First-principles data

Within AM05, Mo at the Ti position (MoTi) in tetragonal TiS2 (I41/amd) (1 out of 8) (remark: doubtful: it includes the strain energy of another functional's geometry) is found to have an energy of substitution of 2.4 eV. Ga at the In position (GaIn) in monoclinic Ag3In (C2/m) (1 out of 8) was studied in r2SCAN+SOC (remark: doubtful: it includes the strain energy of another functional's geometry), where its energy of substitution equals 0.3 eV. Pd at the Rh position (PdRh) (next to 1 Au and 6 La) in rhombohedral La6Rh2CoAu (R3) (1 out of 8) was studied in DFT-HSE06, where its energy of substitution equals 0.2 eV. La at the Zr position (LaZr) (6-fold site) in Zr3AlC2 MAX phase (P63/mmc) (1 out of 24) was studied in DFT-HSE06, where its energy of substitution equals 4.3 eV. Within DFT-HSE06, Ge substituting for Ti in corundum-type Ti2O3 (R-3c) (1 in 16) is found to have an energy of substitution of 5.6 eV. Te at the Br position (TeBr) in tetragonal Cs2AgBiBr6 (I4/mmm) (1 out of 18) was studied in LAK (remark: doubtful: it includes the strain energy of another functional's geometry), where its energy of substitution equals 2.5 eV. Within vdW-DF-C09, Na at the Ca position (NaCa) in trigonal ordered Sr0.5Ca0.5Si2 (P-3m1) (1 out of 4) is found to have an energy of substitution of 1.5 eV. S at the B position (SB) (next to 1 B and 2 C) in orthorhombic YB2C (Pbam) (1 out of 16) was studied in PET-OMAD-S (machine-learned potential), where its energy of substitution equals 2.4 eV. Within DFT-HSE06, Ni at the Fe position (NiFe) in tetragonal Fe2TlS2 (I4/mmm) (1 out of 10) is found to have an energy of substitution of -0.8 eV. Sn at the In position (Sn_In) in trigonal TiVInC (P-3m1) (1 out of 8) was studied in r2SCAN+rVV10, where its energy of substitution equals 0.0 eV. Mg at the Na position (MgNa) in trigonal Na2SnF6 (P-31m) (1 out of 6) was studied in DFT-r2SCAN, where its energy of substitution equals 0.5 eV. Within PET-OMat-S (machine-learned potential), Pb substituting for Ge (site 2 of 2) in Sr2AuGe3 (Fmmm) (1 in 12) is found to have an energy of substitution of 0.8 eV. Ta at the Yb position (TaYb) (3-fold site) in orthorhombic Yb5Cu2Cd (Fmmm) (1 out of 20) was studied in AM05 (remark: doubtful: it includes the strain energy of another functional's geometry), where its energy of substitution equals 2.9 eV. Within r2SCAN+D3(BJ)-ATM, Al substituting for Sn (next to 4 S and 2 Te) in Sn3PtS6Te2 (Cm) (1 in 12) (remark: doubtful: it includes the strain energy of another functional's geometry) is found to have an energy of substitution of -1.0 eV. O at the F position (OF) (site 4 of 6) in triclinic MgBi2F12 (P-1) (1 out of 24) was studied in HSE06+D3(BJ) (remark: doubtful: it includes the strain energy of another functional's geometry), where its energy of substitution equals 3.5 eV. Hg at the Cd position (HgCd) in monoclinic ordered Cd0.2Zn0.8Se0.2Te0.8 (Cm) (1 out of 5) was studied in DFT-HSE06, where its energy of substitution equals 0.8 eV.